{"formula": "In2GeS4", "sg": "Pnma, orthorhombic", "case": "n-type carriers", "xc": "HSE06 + SOC", "Seebeck coefficient at 600 K (doping 1e+18 per cm³) [μV/K]": -427, "Seebeck coefficient at 600 K (doping 1e+19 per cm³) [μV/K]": -235, "Seebeck coefficient at 600 K (doping 1e+20 per cm³) [μV/K]": -84}
{"formula": "GaCdAsS", "sg": "R3m, rhombohedral", "case": "n-type carriers", "xc": "HSE06 + SOC", "Seebeck coefficient at 600 K (doping 1e+18 per cm³) [μV/K]": -282, "Seebeck coefficient at 600 K (doping 1e+19 per cm³) [μV/K]": -116}
{"formula": "Sr2OCN2", "sg": "R-3m, rhombohedral", "case": "n-type carriers", "xc": "HSE06 + SOC", "Seebeck coefficient at 600 K (doping 1e+18 per cm³) [μV/K]": -681, "Seebeck coefficient at 600 K (doping 1e+19 per cm³) [μV/K]": -483, "Seebeck coefficient at 600 K (doping 1e+20 per cm³) [μV/K]": -288, "Seebeck coefficient at 600 K (doping 1e+21 per cm³) [μV/K]": -118}
{"formula": "BeTi", "sg": "Pm-3m, cubic", "case": "mobile holes (h⁺)", "xc": "HSE06 + SOC", "Seebeck coefficient at 600 K (doping 1e+18 per cm³) [μV/K]": 38, "Seebeck coefficient at 600 K (doping 1e+19 per cm³) [μV/K]": 38, "Seebeck coefficient at 600 K (doping 1e+20 per cm³) [μV/K]": 38, "Seebeck coefficient at 600 K (doping 1e+21 per cm³) [μV/K]": 35}
{"formula": "Ba3As2P", "sg": "P-62m, hexagonal", "case": "n-type carriers", "xc": "r²SCAN + SOC", "remark": "The undoped crystal's own electrons and holes change the coefficient by 10 μV/K or more up to 10¹⁸ per cm³ at 600 K and up to 10¹⁹ at 900 K, and the second set's often at heavier doping and lower temperature too. Those values hang on the gap, and on giving electrons and holes the same relaxation time. r2SCAN usually makes a gap too narrow. HSE06 gives these bands a gap of 0.91 eV", "Seebeck coefficient at 600 K (doping 1e+18 per cm³) [μV/K]": -486, "Seebeck coefficient at 600 K (doping 1e+19 per cm³) [μV/K]": -306, "Seebeck coefficient at 600 K (doping 1e+20 per cm³) [μV/K]": -140, "Seebeck coefficient at 600 K (doping 1e+21 per cm³) [μV/K]": -49}
{"formula": "Cd4Te3Se", "sg": "P-43m, cubic", "case": "n-type carriers", "xc": "r²SCAN + SOC", "Seebeck coefficient at 600 K (doping 1e+18 per cm³) [μV/K]": -284, "Seebeck coefficient at 600 K (doping 1e+19 per cm³) [μV/K]": -120}
{"formula": "SnHgCu2TeS3", "sg": "Cm, monoclinic", "case": "mobile holes (h⁺)", "xc": "r²SCAN + SOC", "remark": "The undoped crystal's own electrons and holes change the coefficient by 10 μV/K or more up to 10¹⁹ per cm³ at 300 K, up to 10²⁰ at 600 K and up to 10²⁰ at 900 K, and the second set's often at heavier doping and lower temperature too. Those values, of which some even have their sign reversed, hang on the gap, and on giving electrons and holes the same relaxation time. r2SCAN usually makes a gap too narrow. HSE06 gives these bands a gap of 0.51 eV", "Seebeck coefficient at 600 K (doping 1e+18 per cm³) [μV/K]": -61, "Seebeck coefficient at 600 K (doping 1e+19 per cm³) [μV/K]": -9, "Seebeck coefficient at 600 K (doping 1e+20 per cm³) [μV/K]": 210, "Seebeck coefficient at 600 K (doping 1e+21 per cm³) [μV/K]": 123}
{"formula": "PdPbO2", "sg": "Imma, orthorhombic", "case": "n-type carriers", "xc": "HSE06 + SOC", "Seebeck coefficient at 600 K (doping 1e+18 per cm³) [μV/K]": -643, "Seebeck coefficient at 600 K (doping 1e+19 per cm³) [μV/K]": -446, "Seebeck coefficient at 600 K (doping 1e+20 per cm³) [μV/K]": -254, "Seebeck coefficient at 600 K (doping 1e+21 per cm³) [μV/K]": -95}
{"formula": "TaRhGe", "sg": "Pnma", "case": "electrons", "xc": "HSE06 + SOC", "Seebeck coefficient at 600 K (doping 1e+18 per cm³) [μV/K]": 12, "Seebeck coefficient at 600 K (doping 1e+19 per cm³) [μV/K]": 12, "Seebeck coefficient at 600 K (doping 1e+20 per cm³) [μV/K]": 8, "Seebeck coefficient at 600 K (doping 1e+21 per cm³) [μV/K]": -24}
{"formula": "BeAg2GeS4", "sg": "I-4, tetragonal", "case": "mobile holes (h⁺)", "xc": "r²SCAN + SOC", "Seebeck coefficient at 600 K (doping 1e+18 per cm³) [μV/K]": 793, "Seebeck coefficient at 600 K (doping 1e+19 per cm³) [μV/K]": 595, "Seebeck coefficient at 600 K (doping 1e+20 per cm³) [μV/K]": 396, "Seebeck coefficient at 600 K (doping 1e+21 per cm³) [μV/K]": 200}
{"formula": "ZnHg2Se3", "sg": "Cc, monoclinic", "case": "mobile holes (h⁺)", "xc": "HSE06 + SOC", "Seebeck coefficient at 600 K (doping 1e+18 per cm³) [μV/K]": 516, "Seebeck coefficient at 600 K (doping 1e+19 per cm³) [μV/K]": 385, "Seebeck coefficient at 600 K (doping 1e+20 per cm³) [μV/K]": 203, "Seebeck coefficient at 600 K (doping 1e+21 per cm³) [μV/K]": 81}
{"formula": "SnNaP", "sg": "P63mc, hexagonal", "case": "mobile holes (h⁺)", "xc": "HSE06 + SOC", "Seebeck coefficient at 600 K (doping 1e+18 per cm³) [μV/K]": 628, "Seebeck coefficient at 600 K (doping 1e+19 per cm³) [μV/K]": 430, "Seebeck coefficient at 600 K (doping 1e+20 per cm³) [μV/K]": 232, "Seebeck coefficient at 600 K (doping 1e+21 per cm³) [μV/K]": 60}
{"formula": "AgHfF5", "sg": "Immm", "case": "electrons", "xc": "HSE06 + SOC", "Seebeck coefficient at 600 K (doping 1e+18 per cm³) [μV/K]": -525, "Seebeck coefficient at 600 K (doping 1e+19 per cm³) [μV/K]": -329, "Seebeck coefficient at 600 K (doping 1e+20 per cm³) [μV/K]": -148}
{"formula": "scheelite-type VScO4", "sg": "I41/a, tetragonal", "case": "mobile holes (h⁺)", "xc": "r²SCAN + SOC", "Seebeck coefficient at 600 K (doping 1e+18 per cm³) [μV/K]": 811, "Seebeck coefficient at 600 K (doping 1e+19 per cm³) [μV/K]": 612, "Seebeck coefficient at 600 K (doping 1e+20 per cm³) [μV/K]": 414, "Seebeck coefficient at 600 K (doping 1e+21 per cm³) [μV/K]": 220}
{"formula": "Na2HPO3", "sg": "P21/c, monoclinic", "case": "mobile holes (h⁺)", "xc": "r²SCAN + SOC", "remark": "The holes are so heavy that they may hop rather than move in bands, which the calculation assumes", "Seebeck coefficient at 600 K (doping 1e+18 per cm³) [μV/K]": 830, "Seebeck coefficient at 600 K (doping 1e+19 per cm³) [μV/K]": 632, "Seebeck coefficient at 600 K (doping 1e+20 per cm³) [μV/K]": 434, "Seebeck coefficient at 600 K (doping 1e+21 per cm³) [μV/K]": 237}
{"formula": "monoclinic RbH2PO4", "sg": "P21/m, monoclinic", "case": "n-type carriers", "xc": "HSE06 + SOC", "Seebeck coefficient at 600 K (doping 1e+18 per cm³) [μV/K]": -492, "Seebeck coefficient at 600 K (doping 1e+19 per cm³) [μV/K]": -296, "Seebeck coefficient at 600 K (doping 1e+20 per cm³) [μV/K]": -122}